Calculated properties

crystal & system & method & remark & result \\
\hline
bond-breaking step Rh(CH2CHCH2)(CO)2* → Rh(CH2CHCH)(CO)2* + hydrogen adatom on rhodium (211) with a preadsorbed NH density of 7.5 nm⁻² & 1.07 nm² surface supercell & harmonic transition-state theory on r2SCAN+rVV10//rev-vdW-DF2 & the same calculation in rev-vdW-DF2 missed its lab check on clean surfaces' barriers; the layer rearranges into a higher form than its reference, and a lower one may exist; the slab's lower magnetic state isn't used; may be too fast, as any rise to the separated fragments isn't counted & 200 °C forward rate constant, log10(k/s⁻¹) 2.3; 300 °C forward rate constant, log10(k/s⁻¹) 4.2; 400 °C forward rate constant, log10(k/s⁻¹) 5.4; log₁₀ of the reaction probability per gas-surface collision at 300 °C, without blocking by the layer 0.0 \\
gas-phase oxidative addition Rh(EtCp)(CO) + HF → RhH(EtCp)F(CO) & - & ωB97M-V//ωB97X-D3(BJ) & this method missed its lab check on activation energies & ΔH‡ (298 K, singlet path, vs. separated reactants) 10.0 kJ mol⁻¹ \\